First-principles data

1. BaVN<sub>2</sub> in Cmce, no. 64, temperature: 600 K: r2SCAN meta-GGA median mean free path of heat-carrying phonons 3.3 nm, v<sub>median</sub> of heat-carrying phonons 2.5 km/s, median lifetime of the phonons responsible for heat conduction 2.2 ps
2. NaAgF<sub>4</sub> in I4/mcm, no. 140, temperature: 300 K: r2SCAN meta-GGA median mean free path of heat-carrying phonons 9.7 nm, v<sub>median</sub> of heat-carrying phonons 2.1 km/s, median lifetime of the phonons responsible for heat conduction 4.4 ps
3. BaAl4S7 in Pmn21: r2SCAN meta-GGA pressure shift rate of the highest-frequency vibrational mode 6.4 cm-1/GPa, −∂ln ν/∂ln V for the topmost phonon mode 0.41, lowest mode gamma of vibrations at 50 cm-1 or higher -0.05, bulk modulus of elasticity 35 GPa
4. U<sub>2</sub>IrC<sub>2</sub> in I4/mmm, no. 139: r2SCAN meta-GGA closest Ir–C contact distance 2.12 Å, closest U–C contact distance 2.31 Å
5. La<sub>2</sub>CuZnAs<sub>2</sub>O<sub>2</sub> in P-4m2, no. 115, temperature: 600 K: r2SCAN meta-GGA (remark: metallic, and in good metals electrons carry most of the heat; the lattice part leaves out scattering by electrons, so may be too high) intragrain lattice thermal conductivity along a for a grain size of 100 nm 2.6 W m⁻¹ K⁻¹, lattice thermal conductivity along the b axis within a single 100 nm grain 2.6 W m⁻¹ K⁻¹, phonon thermal conductivity in the c direction inside one 100 nm grain 0.63 W m⁻¹ K⁻¹
6. BaPd2P2 in P4/mmm: r2SCAN + spin-orbit coupling (remark: The undoped crystal's own electrons and holes change the coefficient by 10 μV/K or more up to 10²¹ per cm³ at 300 K, up to 10²¹ at 600 K and up to 10²¹ at 900 K, and the second set's often at heavier doping and lower temperature too. Those values, of which some even have their sign reversed, hang on the overlap, and on giving electrons and holes the same relaxation time. r2SCAN can close a real gap) undoped electrical conductivity over relaxation time along the a axis at 300 K 490 ×10¹⁸ per Ω m s, undoped electrical conductivity over relaxation time along the a axis at 600 K 490 ×10¹⁸ per Ω m s, undoped electrical conductivity over relaxation time along the a axis at 900 K 480 ×10¹⁸ per Ω m s, relaxation-time-normalized electrical conductivity of the undoped crystal parallel to the c axis at 300 K 250 ×10¹⁸ per Ω m s, relaxation-time-normalized electrical conductivity of the undoped crystal parallel to the c axis at 600 K 240 ×10¹⁸ per Ω m s, relaxation-time-normalized electrical conductivity of the undoped crystal parallel to the c axis at 900 K 240 ×10¹⁸ per Ω m s
7. GaAlO<sub>3</sub> in R32, no. 155, temperature: 600 K: r2SCAN meta-GGA median mean free path of heat-carrying phonons 23 nm, v<sub>median</sub> of heat-carrying phonons 4.6 km/s, median lifetime of the phonons responsible for heat conduction 4.3 ps
8. K2S in Fm-3m, at 300 K: r2SCAN+rVV10 phonon thermal conductivity 4.9 W m⁻¹ K⁻¹, isotopically pure lattice thermal conductivity 4.9 W m⁻¹ K⁻¹, lattice thermal conductivity of a polycrystal with 100 nm grains 3.2 W m⁻¹ K⁻¹, phonon thermal diffusivity D<sub>ph</sub> 4.0 mm²/s, isochoric heat capacity per unit volume 1.20 MJ/(m³ K), heat-capacity-weighted relative anharmonic linewidth (% of phonon frequency) 4.0